According to transition-state theory on rev-vdW-DF2//r²SCAN+rVV10, the reaction C7H5O2* + H* → PhCOOH at a full inhibitor layer of benzoic acid (bound by PhCOOH + OH* → C7H5O2* + H2O; 5.0 per nm²) on a-HfO2 with a surface OH coverage of 6.7 per nm² (1.19 nm² of surface per supercell) (remark: r2SCAN+rVV10 missed its lab check on layers' densities and losses; one patch of a glass that a learned potential made) has an Arrhenius activation energy of the forward reaction at 250 °C of 0.70 eV, a log10 of the forward rate constant in s⁻¹ at 250 °C of 6.9, a decadic logarithm of the reverse reaction rate constant, k in s⁻¹, at 250 °C of 11.9, an Arrhenius activation energy for product desorption into the gas phase at 250 °C of 0.79 eV and a base-10 logarithm of the product desorption rate constant in s⁻¹ at 250 °C of 11.5.